{"formula": "Pt5Y3Se", "sg": "P4/nmm", "xc": "DFT (r2SCAN)", "density [g/cm³]": 12.32, "energy above the convex hull of competing phases [meV per atom]": 48, "atomization energy per atom [eV per atom]": 6.14, "density of states at the Fermi level [per eV per atom]": 0.39}
{"formula": "Zn3Mg5O8", "sg": "I4/mmm", "xc": "DFT (r2SCAN)", "total magnetic moment per atom [μ_B/atom]": 0.00}
{"formula": "Zr6Tl3N4", "sg": "Cmcm", "case": "spin polarization neglected", "xc": "DFT (r2SCAN)", "E_form [eV per atom]": -1.21}
{"formula": "NaNH3I", "sg": "P2_1/m", "xc": "r2SCAN+rVV10", "density [g/cm³]": 2.74, "energy above the convex hull of competing phases [meV per atom]": 7, "atomization energy per atom [eV per atom]": 3.13}
{"formula": "Mo5TaN9", "sg": "Cm", "case": "H interstitial defect", "xc": "DFT (r2SCAN)", "remark": "in a cell of 30 atoms", "H binding energy (one added atom) [eV]": 1.13, "partial atomic volume of a single added H atom [Å3]": 1.2}
{"formula": "CuIr2B2", "sg": "C2", "xc": "DFT (r2SCAN)", "atomic volume [Å^3/atom]": 13.8}
{"formula": "PdSb32O47", "sg": "P1", "xc": "r2SCANh", "density [g/cm³]": 5.72}
{"formula": "Ta2HgC", "sg": "P-3m1", "xc": "DFT (r2SCAN)", "density [g/cm³]": 15.37, "energy above the convex hull of competing phases [meV per atom]": 106, "atomization energy per atom [eV per atom]": 6.42, "density of states at the Fermi level [per eV per atom]": 0.37}